crystal	space group	case	functional	remark	result
Hf₂S₇Se₃Zr₃	-	Sn_Hf (next to 2 S and 4 Se) in a sheet, site fraction 1/4	HSE12s	-	IP 6.77 eV
In₂SSc₂(112̄0) surface	R3̄m	7.0 Å thick film	DFT-LDA	doubtful: it includes the strain energy of another functional's geometry	surface energy 1.04 J/m2
HfTiV2N4	R3m	(11-20) surface, 4.5 Å film	MGGAC	-	work function φ 3.47 eV
scheelite-type ScVO4	I41/a	(001) surface, 5.3 Å film	HSE	-	mean nearest-neighbour distance 1.759 Å; height difference between the highest and lowest nuclei in the film 4.434 Å; minimum nearest-neighbour distance 1.668 Å
HfSe₈Ti₂Zr	C2/m	2D form, number of layers: 1	MS-PBEl	-	theoretical energy gap 0.18 eV
AgCu4Al2	-	(100) film, about 8 Å thick (on the ordered crystal's own axes), with Ni for the outermost Ag	HSE	-	DOS within ~0.2 eV of EF 0.293 states/eV per atom
Ca₂Rh(111) surface	Fm3̄m	11.8 Å thick film	HSEsol	doubtful: it includes the strain energy of another functional's geometry	surface energy 0.60 J/m2
Fe6GeSi	P4/mmm	neutral Si vacancy, 32-atom cell, from the pure elements	r²SCAN	-	ΔEf 2.75 eV
CdPb₂Se₃(101̄0) surface	P3̄m1	7.3 Å thick film	HSE	-	theoretical energy gap 1.47 eV
zinc-blende magnesium selenide	F4̄3m	Mn_Mg, site fraction 1/27	PET-OMat-S (machine-learned potential)	-	ΔE_sub 1.66 eV
Al₂AsIn₂Sb₃	Pm	-	HSE	-	theoretical largest gap near EF 0.412 eV; theoretical electronic gap between occupied and empty levels 0.412 eV
MoNTa	P4/nmm	Sn_Ta, site fraction 1/8	GGA-PBEsol	-	DOS within ~0.4 eV of EF 0.317 states/eV per atom
Bi₂Cu₂InO₄Se₂	I4/mmm	Sn_In, site fraction 1/4	rVV10	-	DOS within ~0.4 eV of EF 0.243 states/eV per atom
Cd2SnGeP3As	P1	-	r²SCAN	-	avg. distance from Sn to its 4 NNs 2.545 Å
AuCNb₂	P6₃/mmc	Ge_C, site fraction 1/8	DFT-LDA	doubtful: it includes the strain energy of another functional's geometry	ΔE_sub 4.36 eV
Zn₃Sb₂ (trizinc diantimonide)	P1̄	(100) slab, 8.4 Å thick film	HSE	-	theoretical energy gap 0.97 eV